crystal	space group	system	functional	result
InAs structure under an imposed strain of +1.7%	-	-	PBEsol	energy above the binaries 0.0 meV per atom
Mo5SiSb2	I4/mcm, No. 140	compare: mixture	PBEsol against the same mixture	energy in PBEsol above the mixture of its competing phases 217 meV per atom
MOF-74(Zn) with Zn occupying 3 out of 6 metal positions and N on the aromatic rings	-	-	r2SCAN-D4	binding of PH3 65.4 kJ/mol; density 1.32 g/cm³; largest sphere that fits 11.2 Å; largest sphere that passes 11 Å
Ga9Al7O24	Pm	-	r2SCAN	formation energy -2.62 eV/atom
HfBeBi	P4/nmm	-	r2SCAN+rVV10	formation energy 0.23 eV/atom
Ti9Mo2Re6Cd2	I4/mmm, No. 139	-	r2SCAN+rVV10	volume 15.7 Å³/atom
Si5O(AsO4)6	R-3	-	r2SCAN	density 3.47 g/cm³; energy above competing phases 32 meV/atom; cohesive energy 5.03 eV/atom
CuZn3Te4	Pmn21, No. 31	-	PBE	volume 28.4 Å³/atom
LaPdAl2	Cmcm	-	r2SCAN	volume 21.5 Å³/atom
Pt3Zn	P2/m, No. 10	(001)-oriented surface	r2SCAN	surface energy 1.24 J/m2
Ca5Au4	P21/c, No. 14	-	PBE	magnetic moment 0.00 μB/atom
crystal of GaAs with beryllium doping of 10^18.3 per cm³, thermally annealed at 575 °C following 575 °C growth at anion share 0.5 under hydrogen at 10^−0.5 bar	-	-	HSE (33% exact exchange) defect energies in mass action	log10 of the holes per cm³ 18.30; log10 of the solubility per cm³ 19.47; supersaturation -0.402 eV
Ba2Pd2Cd	Immm	(001) surface	r2SCAN	work function 2.01 eV
SrSiP2	I-42d, No. 122	-	r2SCAN	density 3.21 g/cm³; cohesive energy 4.14 eV/atom
Cs2SnO2	P21/c	-	r2SCAN+rVV10	density 5.21 g/cm³; cohesive energy 3.70 eV/atom
LaGe	Cmcm, No. 63	NM calculation	r2SCAN+rVV10	formation energy -0.94 eV/atom